First-principles data

Calculations on Ga-site Ce (CeGa) in ZnInGaO₄ (IGZO) in R3m (ordered host, 1×10²⁰ defects per cm³ in charge state +1, excluding free-carrier scattering) with HSE06 (partly with r2SCAN force constants) + T-matrix and Boltzmann transport (remark: the same calculation in r2SCAN missed its lab check on dopants that give free carriers; the defect's scattering is probably a little low; the real, disordered material conducts heat much less well) yield an average inverse relaxation time for phonon-defect scattering at 0.5 THz of 0.017 ns⁻¹, an average inverse relaxation time for phonon-defect scattering at 1 THz of 0.34 ns⁻¹, an average inverse relaxation time for phonon-defect scattering at 1.5 THz of 3.0 ns⁻¹, an average inverse relaxation time for phonon-defect scattering at 2 THz of 27 ns⁻¹, an average inverse relaxation time for phonon-defect scattering at 3 THz of 71 ns⁻¹ and an average inverse relaxation time for phonon-defect scattering at 4 THz of 40 ns⁻¹.

With HSE06 on r2SCAN geometries, we obtain for AlP (F-43m) with C on 6.25% of the P sites (1.5×10²¹ cm⁻³) (periodic array of neutral dopants, at the undoped r2SCAN lattice, no spin-orbit coupling) (remark: this method missed its lab check) a theoretical energy gap change due to doping, between the band edges of host character of -0.058 eV.

Calculations on the reaction Ga(C2H5)* + F* + C2H6(g) → Ga(C2H5)2* + HF(g) at a top Ga atom (originally bonded to 6 F) on GaF₃(011̄2) (6-fold coordinated site) (surface unit cell of 2.01 nm²) with HSE06-D3(BJ)//r2SCAN+rVV10 (remark: not checked against measurements; a state may be metastable) yield a ΔE of ligand uptake of 2.31 eV.

With r2SCAN+rVV10, we obtain for the etch step I2(g) → I (held as an anion, near the surface but with no covalent bond to it) + I (on a further Si), with the surface's Si-Si parted, and Si-H formed (the first reaction of I2 near the Si-Si back bond of (*Si)SiI3; once the site has reacted with 2 HI) on silicon (100) surface in the 2×1 reconstruction with one hydrogen atom at each end of every dimer (1.18 nm² supercell) (remark: its k-points omit Γ, so the gap may be too wide) a highest occupied orbital energy of the initial slab on the absolute vacuum scale of -5.51 eV and an E_LUMO − E_vac of the slab before reaction of -3.72 eV.

With PBEsol ΔSCF on HSE06 geometries, we obtain for an O atom (bonded to 3 Al at 1.75 to 1.85 Å; 3.1 Å from the defect's centre; 1.9 Å into the amorphous Al2O3 from the interface) at an As dangling bond (backed by two Ga and one As) (charge -1; 0.7 Å into the GaAs from the interface) in a stack of Al2O3 on As-terminated GaAs(001) (remark: atoms' shifts narrowly missed their lab check; one small model of the interface) an O 1s core-level shift relative to the same atom in the defect-free structure of -0.68 eV, an O 1s chemical shift due to initial-state effects, relative to the same atom in the defect-free system of -0.63 eV and a final-state (screening) contribution to the O 1s binding energy shift relative to the same atom in the defect-free structure of -0.05 eV.

With rev-vdW-DF2, we obtain for an ordered monolayer of the thiol C6H6S (R-SH → RS* + ½ H2, R = phenyl) on unmodified iridium (111) (remark: not checked against measurements; a thicker slab probably binds a little more strongly; a small difference, which magnifies errors) an incremental reaction energy per added molecule (3.93 → 4.49 nm⁻², negative if exothermic) of -0.3 eV and an incremental reaction energy per added molecule (4.49 → 5.24 nm⁻², negative if exothermic) of -0.7 eV.

Calculations on the O interstitial near the SiO₂/4H-SiC(112̄0) interface (d = 0.0 Å from interface 1 into a-SiO₂, bonding: 3 Si (q = +2), 2 Si (q = -2)) with HISS (remark: one site in one model; the defect moves or rebonds away from this site; the same calculation in HSE06 missed its lab check) yield a Hubbard U of the defect level, U_eff, with q = -1 as the middle charge state of -1.55 eV.

Calculations on the complex formed by a H interstitial defect and O-site N (Hᵢ–N_O) in hexagonal lanthanum sesquioxide (charge -1, spin 1/2, on the O site with 6 La at a mean 2.73 Å, about C3v symmetry, nucleus: La with 6 O at 2.36 to 2.78 Å, 1 H at 2.38 Å and 1 N at 2.83 Å, 2.38 Å from the atom with the most spin, mean of 3 alike) with HSE06 hybrid DFT (remark: hardly checked against measurements for such a metal; this charge is never the stable one; the orbital term is left out, and may be large; the isotropic part lacks core polarization) yield an isotropic hyperfine constant a_iso of ¹³⁹La of -17.4 MHz and a b(¹³⁹La) (A∥ = a_iso + 2b) of 4.94 MHz.

Calculations on the etch step *ZrF3 + HF(g) → *ZrF3-F + H (on 1 F) (HF splitting its H-F bond; once the site has reacted with 3 HF) on bare m-ZrO₂(001) (1.07 nm² supercell) with r2SCAN+rVV10 (remark: not checked against measurements; other bonds change too; the product isn't quite the equation's; the surface is metastable, as it has a lower form) yield a product energy relative to the separated reactants of -0.46 eV.

With HSE06 on r2SCAN geometries, we obtain for a Ga atom (bonded to 4 O; 3.97 Å from the defect) at interstitial H (charge -1; as a hydroxyl; nearest metals Ga at 2.5 Å, Zn at 2.7 Å, In at 2.7 Å, Ga at 3.0 Å and In at 3.0 Å) in amorphous In-Ga-Zn-O (In:Ga:Zn = 1:4:1) (remark: such values missed their lab check; a learned potential made the glass; it may ionize in a larger cell; metals trap two of the electrons, and in HSE06 such forms are almost never as stable as charge +1; includes a lasting rearrangement of the glass; the sign means little, as η is near 1) a NQCC C_Q for Ga-71 of 21.1 MHz.

Calculations on Zn2SnO4 (P4122) with H on 3.12% of the O sites (1.5×10²¹ cm⁻³) (periodic array of neutral dopants, site beside 3 Zn and 1 Sn, at the undoped r2SCAN lattice, site symmetry 1, no spin-orbit coupling) with TASK on r2SCAN geometries (remark: not checked against measurements; the mass is rough, as the band is strongly mixed) yield a band velocity at E_F normalised to the undoped value after correction for band folding by the dopant array of 0.76.

With r2SCAN meta-GGA, we obtain for an O vacancy near the interface of Al2O3 on In-terminated InAs(001) (1.1 Å into the amorphous Al2O3 from interface 2, the lower cation-terminated (001) face of InAs against Al2O3, at a site bonded to 2 Al + 1 In, Fermi level at the VBM of InAs, against O2 molecules) (remark: one site in one model; not converged with the cell's size; a lower structure may be missing; not checked against measurements) a defect formation energy E_f for q = +2 of 3.58 eV.

Calculations on H₃PO₄-mediated Si–N bond cleavage in the Si(NHSiH₃)(NH₂)₂-NH₂ cluster model of SiN_x in water (3 added explicit waters, c(etchant) = 1 mol/L, along the associative path) with ωB97M-V/SMD//B3LYP-D4 (remark: this method missed its lab check) yield an electronic energy of the adduct formed as the fourth intermediate, taking the reactants at infinite separation as zero of -144.2 kJ mol⁻¹ and an electronic energy of the fifth intermediate (adduct) relative to the separated reactants of -203.3 kJ mol⁻¹.

Calculations on one I atom captured by the Ta monovacancy in TaC (tantalum(IV) carbide) in Fm3̄m (I neighboring 6 C, incl. Ta vacancy formation, μ_I from HI with H₂ as product, μ_Ta from pure Ta) with r2SCAN meta-GGA (remark: not checked against measurements) yield an E_sol (no ZPE) of 10.41 eV and a solution energy E_sol including zero-point energy of 10.43 eV.

Calculations on the etch step (*N)SiF3 + HF(g) + HF(g) → *NH + HF(g) + SiF4(g) (HF breaking the last Si-N back bond, with a second HF as the proton's relay; once the site has reacted with 2 HF) on amorphous Si3N4 with 4.3 NH2 and 4.3 NH per nm² (at the Si that starts bonded to F at 1.57, F at 1.58, F at 1.59 and N at 1.68 Å, whose 1.68 Å bond breaks, 1.16 nm² cell) with RPBE//r2SCAN+rVV10 (remark: r2SCAN+rVV10 missed its lab check on barriers; a barrierless path may exist; a higher saddle may lie on the way; its edge-sharing tetrahedra may be unusually reactive; one patch of a glass that a learned potential made; one site of one small amorphous model; the by-product is still bonded; the reference surface relaxed to a lower form; the saddle covers only a later part of the step; the saddle covers only part of the step; the surface is metastable, as it has a lower form) yield an E_a,rev (from adsorbed products) of 0.59 eV.

Calculations on the aqueous oxidation of the Ge-H bond of GeH3-H by H2O2 with HCl (3 further explicit waters, etchant at 1 mol/L, its parts already together, one-step oxidation) with LC-ωPBE-D3(BJ)/SMD//B3LYP-D4 (remark: this method missed its lab check) yield a reactant-complex free energy at 25 °C, referenced to the free reactants of 23.3 kJ mol⁻¹, a ΔG_TS vs. isolated reactants (Ge–O + H–O formation, Ge–H + O–O scission, T = 25 °C) of 153.7 kJ mol⁻¹ and a ΔG of the product complex vs. separated reactants (25 °C) of -361.8 kJ mol⁻¹.

Calculations on SiH₃F* on Si-terminated HfSi(210) (cell axes b < c < a) with rev-vdW-DF2 yield a ΔZPE of adsorption of 0.03 eV, a net adsorbate charge (Bader partitioning of the electron density) of -0.65 e, a Δφ on adsorption at 1.07 nm² per adsorbate of 0.42 eV and a highest unscaled harmonic adsorbate frequency ω_max of 2148 cm^-1.

Calculations on Ti-site Pt (PtTi) in rutile titanium(IV) oxide (overall spin moment 1 μB when the defect charge is -1, 0 μB when it is -2) with HISS (remark: the spin is unsure; a lower electronic state was found; depends on the cell's size; such values missed their lab check) yield a lattice relaxation energy in charge state -1, starting from the relaxed structure of charge state -2 of 0.54 eV, a Huang–Rhys factor for lattice relaxation after the charge-state change -2 → -1, evaluated in charge state -1 of 7.5, an effective phonon energy at charge -1, -1/-2 configuration coordinate of 58 meV, a lattice relaxation energy in charge state -2, starting from the relaxed structure of charge state -1 of 0.45 eV, a Huang–Rhys factor for lattice relaxation after the charge-state change -1 → -2, evaluated in charge state -2 of 6.3 and an effective phonon energy at charge -2, -1/-2 configuration coordinate of 53 meV.

Calculations on Zr interface diffusion at the Cu(111) ∥ β-Si₃N₄(0001) CSL interface (commensurate 9:1 interface supercell, rotated 0°, Si₃N₄ strained -0.3%/-0.3%) with RPBE (remark: the same calculation in r2SCAN missed its lab check; an idealized interface; may depend on the cell's width) yield a segregation energy, E_seg, with respect to the most stable bulk site in Cu (negative for attraction) of -1.44 eV.

Calculations on a surface Si atom (bonded to Si and 2 Ge, and to N of the adsorbate; 0.6 Å below the adsorbate-free surface's top heavy atom) beside intact adsorbed Hf(NMe2)4 on pristine Si₀.₅Ge₀.₅(100) with buckled dimers in a p(2×2) arrangement (surface coverage 0.82 nm⁻²) with r2SCAN on r2SCAN+rVV10 geometries (remark: one random arrangement of the alloy; a bond of the surface opens) yield a Bader atomic charge q(Si) in the electronic ground state of 0.61 e and a QTAIM charge of Si in the presence of the core hole, including the hole's charge of -0.15 e.

With RPBE on r2SCAN geometries, we obtain for Co diffusion via vacancies in OsAl in Pm3̄m (substituting for Os, as a complex with a vacant Os site) (remark: the same calculation in r2SCAN missed its lab check; an upper bound) an activation energy for diffusion with a frozen-in vacancy concentration of 2.68 eV.

With r2SCAN+rVV10, we obtain for the band of the C-F stretch of CF bonded to C and two F (one mode per cell) at the reacting site after the step OH* + CF3COOH → O2CCF3* + H2O on hydroxylated (1̄11) face of monoclinic-phase HfO₂ with singly coordinated OH at 2.3 nm⁻² and bridging OH at 2.3 nm⁻² (1.3 nm² supercell) (remark: the product may have lower forms) an average length of the bonds undergoing the stretching vibration of 1.337 Å, a bond-parallel Cartesian force constant k_∥ between the two bonded atoms of 25.5 eV/Å² and a proportion of the band due to the named motion of 68 %.

With r2SCAN meta-GGA, we obtain for an O atom (bonded to 1 In and 2 Ga; 2.85 Å from the defect) at interstitial H (charge -1; as H on metal; nearest metals In at 1.8 Å, In at 2.0 Å, In at 2.1 Å, Ga at 3.2 Å and In at 3.5 Å) in a-In-Ga-O (cation ratio In:Ga = 2:1) (remark: not checked against measurements; a learned potential made the glass; usually not the lowest form at this charge; without the cell's charged background, about 0.2 eV higher per unit of positive charge; with the core hole its sign may differ) an O 1s BE shift (initial state only) vs. mean O BE of the defect-free film of -0.42 eV and a ΔE_B(O 1s, initial state) with respect to the same site in the defect-free cell of -0.04 eV.

Calculations on Al-site Cu (CuAl) in InAlP₂ in P4̄m2 (at the chemical-potential limit giving the lowest formation energy, Δμ(Cu) = -0.08 eV, Δμ(Al) = -1.28 eV (elemental references)) with r2SCAN with HSE06 band edges (remark: the defect may not keep this charge in a larger cell; not checked against measurements) yield a formation energy (charge +2, Fermi level at VBM) of 2.58 eV.

Calculations on Ni_1 on Re(0001) with r2SCAN+rVV10 (remark: this method missed its lab check on barriers) yield a hopping barrier along the easiest diffusion direction of 0.334 eV.

Calculations on Mg-site Fe (FeMg) in periclase (magnesium monoxide) (charge -1, spin 3/2, about D2h symmetry, nucleus: O with 5 Mg at 2.00 to 2.08 Å and 1 Fe at 2.23 Å, 2.23 Å from the atom with the most spin, mean of 4 alike) with HSE06 hybrid DFT yield a smallest-magnitude principal value of the ¹⁷O hyperfine tensor of -8.98 MHz, a ¹⁷O A-tensor eigenvalue of intermediate magnitude of -9.93 MHz, a largest-magnitude principal value of the ¹⁷O hyperfine tensor of -14.5 MHz and a core correction A_1c to the ¹⁷O Fermi-contact hyperfine coupling of 0.69 MHz.

With PBE0-D3(BJ)//ωB97X-D3(BJ), we obtain for gaseous TaOF (name: fluorooxotantalum) (remark: not checked against measurements; lacks much of the ion's spin-orbit lowering) an adiabatic electron affinity EA_ad of 1.59 eV.

With optB88-vdW//rev-vdW-DF2, we obtain for the dissociation of adsorbed H₂ into 2 H adatoms on Mo(110) at an acetylacetonate coverage of 2.3 nm⁻² (1.75 nm² cell, acac: acetylacetonate) (remark: the same calculation in rev-vdW-DF2 missed its lab check on clean surfaces' barriers; the layer has a lower arrangement that the search missed; the top lies below the separated reactants or products) an E_TS − E_IS, with the adsorbed reactant as initial state of -0.03 eV, a reverse barrier referenced to the products adsorbed separately of 0.77 eV and a transition-state energy referenced to the vapor-phase reactant of -0.26 eV.

With PBE0-D3(BJ)/SMD//B3LYP-D4, we obtain for the aqueous cleavage of the Cd-Se bond of Cd(OH)(H2O)2-SeH (a cluster model of CdSe) by H3PO4 (3 further explicit waters, etchant at 1 mol/L, direct path with no adduct) (remark: this method missed its lab check; the metal has fewer neighbors than in many solids, so may react far more easily than its film; the metal may hold too few waters; ωB97M-V's barriers on metals are below measured ones) a Δ‡G at 25 °C (greatest increase from the reactants or any preceding local minimum, counting those off the path) of 57.4 kJ mol⁻¹ and a log10 of the Eyring rate constant per bond (s⁻¹) at 25 °C and 1 M etchant of 2.7.

Calculations on the reaction of the OH⁻ anion with In(OH)₂(H₂O)–AsH₂ (model compound for InAs) that cleaves the In–As linkage in water (microsolvated with 1 extra H2O, 1 mol·L⁻¹ etchant, hydrolysis mechanism) with PBE0-D3(BJ)/SMD//B3LYP-D4 (remark: this method missed its lab check; includes the metal's uptake of water; the metal may hold too few waters; with so few waters the separated reactants lie too high, so the etchant seems too reactive) yield a reactant-complex free energy at 25 °C, referenced to the free reactants of -51.5 kJ mol⁻¹, a Gibbs energy of TS-1 relative to the free reactants, In-As breaks, at 25 °C of 62.3 kJ mol⁻¹, a free energy of the intermediate referenced to the isolated reactants, bond broken with no new group other than water on the metal, T = 25 °C of 53.4 kJ mol⁻¹, a Gibbs free energy of the second transition state (H transfer) relative to the separated reactants at 25 °C of 61.0 kJ mol⁻¹ and a ΔG of the product complex vs. separated reactants (25 °C) of 5.2 kJ mol⁻¹.

Calculations on an ordered monolayer of the phosphonic acid C10H6F17O3P (R-PO(OH)2 → RPO3H* + ½ H2, R = 1H,1H,2H,2H-perfluorodecyl) on unmodified titanium (0001) (packing density 2.69 molecules/nm², 1 per supercell) with r2SCAN+rVV10 on rev-vdW-DF2 geometries (remark: not checked against measurements; r2SCAN+rVV10's magnetism here may be an artefact; a packing that reacted further is lower, so the layer may not last; without spin, though the layer may be magnetic) yield a monolayer formation energy per molecule from the uncoated substrate and the vapor (negative values favorable) of -5.40 eV.

Calculations on (101̄0) cleavage with Cd replacing Al atoms at the fracture plane in AlN (aluminium nitride) in P6₃mc (B4 structure, planar density of cadmium atoms 1.62/nm², equivalent to 1 in 4 primitive cells of the plane, zero net cell charge, atomic layers 1.79 Å apart at the cleavage plane, each half ending in Al and N) with r2SCAN meta-GGA yield an energy per unit area to pull the two half-crystals rigidly apart by 0.25 Å of 0.539 J/m2, an energy per unit area to pull the two half-crystals rigidly apart by 0.45 Å of 1.325 J/m2, an energy per unit area to pull the two half-crystals rigidly apart by 0.65 Å of 2.133 J/m2, an energy per unit area to pull the two half-crystals rigidly apart by 0.9 Å of 3.024 J/m2, an energy per unit area to pull the two half-crystals rigidly apart by 1.4 Å of 4.252 J/m2 and an energy per unit area to pull the two half-crystals rigidly apart by 2.2 Å of 5.099 J/m2.